## MgZrN2 (space group P3m1)
r²SCAN results
bulk modulus: 176 GPa

## RhPd2BiTe2 (space group Pnma, #62)
PBEsol results
bulk modulus: 120 GPa

## NbCoSi (space group P-62m)
r²SCAN results
bulk modulus: 217 GPa

## InCsS2 (space group C2/c, #15)
r2SCAN+rVV10 results
bulk modulus: 28 GPa

## TaCu2RbTe4 (space group Ama2, #40)
r2SCAN+rVV10 results
bulk modulus: 24 GPa

## Ni2HfSi2 (space group I4/mmm, #139)
r²SCAN results
bulk modulus: 190 GPa

## Sr2Mg3Se5 (space group P2/m)
r2SCAN+rVV10 results
bulk modulus: 41 GPa

## NiYGe (space group Pnma, #62)
PBEsol results
bulk modulus: 117 GPa

## Ga2Cu2Pt3 (space group Ibam, #72)
r²SCAN results
bulk modulus: 163 GPa

## Sc6BaTe8 (space group P2/m, #10)
PBEsol results
bulk modulus: 45 GPa

## VSr2O4 (space group I4/mmm, #139)
r2SCAN+U results
bulk modulus: 136 GPa

## FeAl (space group P4/mmm)
r²SCAN results
bulk modulus: 141 GPa
experimental value: FeAl (Pm-3m): bulk modulus = 138 GPa (298 K, isothermal)

## GaRu2Dy2Si3 (space group Amm2, #38)
r²SCAN results
bulk modulus: 129 GPa

## Cd2Ti4N3 (space group P-6m2)
r²SCAN results
bulk modulus: 159 GPa

## MoSn15Ge16Si32 (space group P-4)
r²SCAN results
bulk modulus: 73 GPa

## Nb2NaKTe4 (space group P2_1/m, #11)
r2SCAN+rVV10 results
bulk modulus: 48 GPa

## Ho2PbTe4 (space group Pnma, #62)
r²SCAN results
bulk modulus: 38 GPa

## BeZnHg3Se5 (space group P1, #1)
r2SCAN+rVV10 results
bulk modulus: 60 GPa

## PbO2 (space group I4/m, #87)
r²SCAN results
bulk modulus: 74 GPa
experimental value: PbO2 (rutile type, P42/mnm): bulk modulus = 175 GPa

## Ba2RuO6 (space group Fm-3m)
r²SCAN results
bulk modulus: 65 GPa

## Cu2Sr8Li2NaSi4Cl5 (space group P2/m, #10)
r2SCAN+rVV10 results
bulk modulus: 35 GPa

## NaCaBF4SO4 (space group I-4m2, #119)
r2SCAN+rVV10 results
bulk modulus: 60 GPa

## Be5Zr3Si (space group P-6m2, #187)
r²SCAN results
bulk modulus: 131 GPa

## SnW9Ta2 (space group I4/mmm, #139)
r²SCAN results
bulk modulus: 245 GPa